{"compound": "CuAu-ordered GaInP2", "method": "PBE+D3", "remark": "doubtful: it includes the strain energy of another functional's geometry", "alloy formation enthalpy from the F-43m parent compounds InP and GaP [meV per atom]": 18.79}
{"compound": "luzonite-type Ga3InP4", "method": "LDA", "remark": "doubtful: it includes the strain energy of another functional's geometry", "alloy formation enthalpy from the F-43m parent compounds InP and GaP [meV per atom]": 21.87}
{"compound": "cubic GaIn3P4", "space_group": "P-43m", "method": "PBE+D3", "remark": "doubtful: it includes the strain energy of another functional's geometry", "alloy formation enthalpy from the F-43m parent compounds InP and GaP [meV per atom]": 12.58}